Computed values

Task: estimate the HSE06-D3(BJ)//r2SCAN+rVV10 result for the reaction Si-N-H* + AlMe3 → Si-N-AlMe2* + CH4 (next cycle's ligand exchange; following N-H* + SiCl4 → N-SiCl3* + HCl and then N-SiCl3* + NH3 → N-SiCl2(NH2)* + HCl and then N-SiCl2(NH2)* + NH3 → N-SiCl(NH2)2* + HCl and then N-SiCl(NH2)2* + NH3 → N-Si(NH2)3* + HCl; the grafted Si is bonded to one NH of the surface) on β-Si3N4(0001) terminated with 6.0 NH2 and 6.0 NH groups per nm² (computational cell spanning 1.50 nm^2).
Answer: calculated gap of the thin slab with its surface states (before the step) 4.11 eV, highest occupied level of the slab (before the step, relative to vacuum) -4.95 eV, lowest unoccupied level of the slab (before the step, relative to vacuum) -0.84 eV, calculated gap of the thin slab with its surface states (at the transition state) 4.32 eV, calculated gap of the thin slab with its surface states (after the step, with any gaseous product gone) 4.56 eV and highest occupied level of the slab (after the step, with any gaseous product gone, relative to vacuum) -5.55 eV

Task: estimate the HSE06-D3(BJ)//r2SCAN+rVV10 result for the etch step (*Si)2(*SiH)SiH + H2O2(g) → (*Si)(*SiH)SiH(OH) + *Si(OH) (H2O2 breaking the Si-Si back bond; doped with P; P in place of a subsurface Si, two bonds from the site) on H-terminated Si(100)-(2×1) (one H per dimer atom) (lateral cell size: 1.18 nm²) (remark: a state is metallic, and so sensitive to the k-mesh; its electronic state is in doubt; its k-points omit Γ, so the gap may be too wide).
Answer: calculated gap of the thin slab with its surface states (before the step) 0.00 eV